At the MACE-MPA-0 (machine-learned potential) level, intermetallic V7Co (I4/mmm) (remark: without LO-TO splitting) shows a highest-frequency Γ mode without LO–TO splitting of 258 cm-1.

According to PBEsol, indium gallium tungsten oxide (InGaWO6) (P-421m) (remark: without LO-TO splitting) has a highest-frequency Γ mode without LO–TO splitting of 838 cm-1.

At the PBEsol level, Zr2NbCN2 (I4/mmm) (remark: without LO-TO splitting) shows a highest-frequency Γ mode without LO–TO splitting of 636 cm-1.

At the rVV10 level, hafnium zirconium selenide (Hf3Zr2Se10) (C2/m) (remark: without LO-TO splitting) shows a highest-frequency Γ mode without LO–TO splitting of 237 cm-1.

According to MACE-MPA-0+D3(BJ) (machine-learned potential), Hf2ZrS2Se4 (C2/m) (remark: without LO-TO splitting) has a highest-frequency Γ mode without LO–TO splitting of 309 cm-1.

At the PBEsol level, intermetallic BaLaBi (I4/mmm) (remark: without LO-TO splitting) shows a highest-frequency Γ mode without LO–TO splitting of 104 cm-1.

At the PBEsol level, intermetallic Sc5Zn4Al (P4/mmm) (remark: without LO-TO splitting) shows a highest-frequency Γ mode without LO–TO splitting of 283 cm-1.

According to PBEsol, intermetallic MgHf2Ir3 (P4/mmm) (remark: without LO-TO splitting) has a highest-frequency Γ mode without LO–TO splitting of 325 cm-1.

At the PET-MAD-S 1.6 (machine-learned potential) level, AuCuSeS3 (P21/m) (remark: without LO-TO splitting) shows a highest-frequency Γ mode without LO–TO splitting of 432 cm-1.

At the PBEsol level, intermetallic Ti2Ni2Ga (P4/mbm) (remark: without LO-TO splitting) shows a highest-frequency Γ mode without LO–TO splitting of 310 cm-1.

At the PBEsol level, cesium tin zinc telluride (Cs2SnZn2Te4) (C2/m) (remark: without LO-TO splitting) shows a highest-frequency Γ mode without LO–TO splitting of 192 cm-1.

At the PBEsol level, MgLaZn2In (I-4m2) (remark: without LO-TO splitting) shows a highest-frequency Γ mode without LO–TO splitting of 239 cm-1.

At the EAM (force field) level, Ta2W4Mo (Cm) (remark: without LO-TO splitting) shows a highest-frequency Γ mode without LO–TO splitting of 231 cm-1.

At the PET-OMat-S (machine-learned potential) level, intermetallic Nb2NiAl3 (P63/mmc) (remark: without LO-TO splitting) shows a highest-frequency Γ mode without LO–TO splitting of 516 cm-1.

According to PET-OMat-S (machine-learned potential), hafnium titanium nitride (HfTiN) (P3m1) (remark: without LO-TO splitting) has a highest-frequency Γ mode without LO–TO splitting of 507 cm-1.

According to PBEsol, La2Co2Ge2N (C2/m) (remark: without LO-TO splitting) has a highest-frequency Γ mode without LO–TO splitting of 737 cm-1.

At the PBEsol level, intermetallic LaNi3Zn2 (Cmcm) (remark: without LO-TO splitting) shows a highest-frequency Γ mode without LO–TO splitting of 309 cm-1.

According to SevenNet-0 (machine-learned potential), intermetallic Ag2Al7 (P-31m) (remark: without LO-TO splitting) has a highest-frequency Γ mode without LO–TO splitting of 263 cm-1.

According to PET-OMat-S (machine-learned potential), intermetallic ZrTi2In5 (I4/mmm) (remark: without LO-TO splitting) has a highest-frequency Γ mode without LO–TO splitting of 233 cm-1.

At the PET-MAD-S 1.6 (machine-learned potential) level, CsNaPo (P4/nmm) (remark: without LO-TO splitting) shows a highest-frequency Γ mode without LO–TO splitting of 166 cm-1.

According to PET-OMAD-S (machine-learned potential), intermetallic Ca4RhAg3 (R-3m) (remark: without LO-TO splitting) has a highest-frequency Γ mode without LO–TO splitting of 210 cm-1.

According to PBEsol, KVCl6 (F-43m) (remark: without LO-TO splitting) has a highest-frequency Γ mode without LO–TO splitting of 345 cm-1.

At the PBEsol level, mercury zinc telluride (HgZn4Te5) (R3m) (remark: without LO-TO splitting) shows a highest-frequency Γ mode without LO–TO splitting of 195 cm-1.

At the PET-OMat-S (machine-learned potential) level, Cs2SrMnBr6 (P-3m1) (remark: without LO-TO splitting) shows a highest-frequency Γ mode without LO–TO splitting of 185 cm-1.